Calculated properties

[ωB97M-V//r2SCAN+rVV10] otherwise adsorbate-free GaN(10-10) surface, reaction H2O(g) + C2H5* → OH* + C2H6(g) (exchange with a surface group; the molecule's H atom bonds to the surface group's C atom, and the rest of the molecule stays on the surface) at a surface Ga atom, a neighbouring N bears H, 1.32 nm² cell (remark: not checked against measurements): reaction energy ΔE, separated reactants → separated products = -0.68 eV
[rev-vdW-DF2] α-cristobalite SiO2(101) with 4.9 single silanols per nm², band of the Hf-O stretch of OH bonded to Hf (the higher in wavenumber of 2 such; one mode per cell) at the reacting site after the step O-HfCl2(OH)* + H2O → O-HfCl(OH)2* + HCl (earlier: HfCl4 binds at O-H and loses Cl as HCl, then H2O replaces the grafted group's Cl with OH, releasing HCl), 1.6 nm² cell (remark: such values missed their lab check in r2SCAN+rVV10; the product may have lower forms; less sure, as it couples to atoms that were held): band position (harmonic approximation) = 700 cm-1
[DFT (PBEsol)] molybdenum [Im-3m], randomly placed Rh atoms on Mo sites, 3.0 per 100 lattice sites: typical nearest-neighbour Rh–Rh separation = 5.28 Å, typical shortest Rh–Mo distance for each Rh atom = 2.72 Å, typical nearest-neighbour Mo–Mo separation = 2.68 Å
[RPBE] a single Nb adatom on Pt(111) (remark: the same calculation in r2SCAN+rVV10 missed its lab check on metal adatoms): E_ads (vs. isolated atom, negative = bound) = -6.525 eV
[RPBE//rev-vdW-DF2] reaction iPr-amd* → CH3CH(CH3)NC(CH2)NCH(CH3)CH3* + H* on Co/Si-terminated CoSi2(110), iPr-amd: N,N'-diisopropylacetamidinate (remark: not checked against measurements): ΔEr (each adsorbed species calculated separately) = 0.95 eV
[r2SCAN ΔSCF on r2SCAN+rVV10 geometries] hydroxyl-terminated bixbyite In2O3(111) with 3.4 bridging OH groups per square nanometer, surface O atom (bonded to 3 In, and to Ga of the adsorbate; 0.4 Å below the adsorbate-free surface's top heavy atom) beside the adsorbed product of the step O-GaEt2* + H2O → O-GaEt(OH)* + C2H6 (earlier: GaEt3 binds at O-H and loses Et as C2H6), coverage 0.56 per nm² (remark: its lab check passed, but had no case like this; the product may have lower forms): binding energy Eb of the oxygen 1s level with respect to the vacuum level of the surface without adsorbates (calibrated to one measured line) = 534.36 eV, oxygen 1s core-electron binding energy shift (ΔCEBE) from the same level in the substrate = 0.49 eV, O 1s CLS in the initial-state approximation, relative to the substrate peak = 0.21 eV, O 1s final-state shift vs. the substrate line = 0.28 eV
[HSE06-D3(BJ)//r2SCAN+rVV10] clean a-Al2O3 surface, etch step *AlBr2 + HBr(g) → *AlBr2-Br + H (on 1 Br) (HBr splitting its H-Br bond; once the site has reacted with 2 HBr), at a site with one Al that starts bonded to O at 1.70, O at 1.78, O at 1.83 and Br at 2.29 Å, 1.11 nm² cell (remark: one patch of a glass that a learned potential made; the path only exchanges a proton, and ends with the molecule whole; the reference surface relaxed to a lower form; the site starts with other ligands than the equation's): computed Eg of the thin slab at the TS, surface states included = 4.52 eV
[r2SCAN+rVV10] a-MgAl2O4, reaction Al-O + HF → Al-F + H-O of one molecule with one Al-O bond, at one 1.75 Å bond picked for a low product, with the attacked Al bonded to 4 O, and the leaving O to 2 Al and 1 Mg at angles of 96° and 132° to the bond, in the product (remark: a learned potential made the glass; other bonds change too; the molecule falls apart with no barrier; the attacked bond doesn't fully break): Al–O distance (attacked atom to leaving atom) = 1.76 Å, Al–F distance (attacked atom to the molecule's F) = 2.11 Å, r(F_mol···H_transferred) = 2.76 Å, distance between the leaving O and the transferred H = 0.99 Å